Calculated properties

1. VHfN2 in No. 123: DFT-HSE06 (remark: doubtful: it includes the strain energy of another functional's geometry) mixing enthalpy with respect to Fm-3m HfN and Fm-3m VN 76.57 meV/atom